Simulation summary

Compound, Symmetry, Case, Theory, Integrated spin magnetization in the atom's Voronoi volume [electrons]
ordered Hf0.5Zr0.5O2, "Pc, monoclinic", "carbon replacing oxygen neighboring yttrium replacing zirconium, polar orthorhombic phase, Hf and Zr in alternate (001) planes, charge +2, spin 1/2, on the O site with 2 Hf and 2 Zr at a mean 2.19 Å, about C1 symmetry, nucleus: Y with 7 O at 2.11 to 2.82 Å, part of the defect, 3.3 Å from the atom with the most spin", DD-PBE0 on HSE06 geometries, -0.002